PET-OMat-S (machine-learned potential) gives trigonal HfTa₂NbN₄ (P3m1) an elastic constant C44 of 152.9 GPa, a Poisson's ratio νH in the Hill approximation of 0.285, an aggregate compressional wave velocity VP of 6.432 km/s, a polycrystalline transverse sound velocity of 3.527 km/s and a Debye characteristic temperature from elastic data of 526.6 K.

PET-OMAD-S (machine-learned potential) gives La2PtSe (P63/mmc) an elastic constant C44 of 16.16 GPa, a Poisson's ratio νH in the Hill approximation of 0.396, an aggregate compressional wave velocity VP of 3.342 km/s, a polycrystalline transverse sound velocity of 1.386 km/s and a Debye characteristic temperature from elastic data of 154.3 K.

PET-OMAD-S (machine-learned potential) gives Nb2GaN (P63/mmc) an elastic constant C44 of 133.3 GPa, a Poisson's ratio νH in the Hill approximation of 0.309, an aggregate compressional wave velocity VP of 5.942 km/s, a polycrystalline transverse sound velocity of 3.124 km/s and a Debye characteristic temperature from elastic data of 433.8 K.

PET-OMat-S (machine-learned potential) predicts that hexagonal Ru₅Co₇ (P6̄m2) has an elastic constant C44 of 104.2 GPa and a Poisson's ratio νH in the Hill approximation of 0.267.